When VMo$_{4}$B$_{14}$ (space group R-3m) is calculated with DFT-PBE, the volume is 8 Å³/atom. We ran DFT-r2SCAN on Cr$_{2}$S$_{3}$ (space group R3) and found that its volume is 17 Å³/atom. We ran r2SCANh on Sr2TaO3N (space group I4mm) and found that its volume is 15 Å³/atom. When W$_{6}$RhSn (space group Pm-3) is calculated with DFT-PBE, the volume is 16 Å³/atom. When ordered K$_{0.5}$Na$_{0.5}$MnO$_{2}$ (space group P2$_{1}$) is calculated with r2SCAN+U+rVV10, the volume is 12 Å³/atom. When ScW$_{3}$OsB$_{5}$ (space group Cmcm) (treated as non-magnetic) is calculated with DFT-r2SCAN, the volume is 10 Å³/atom. We ran DFT-r2SCAN on Pt$_{3}$Tl (space group Pm-3m) and found that its volume is 17 Å³/atom. We ran r2SCAN+rVV10 on CsCuNpTe$_{3}$ (space group Cmcm) and found that its volume is 35 Å³/atom.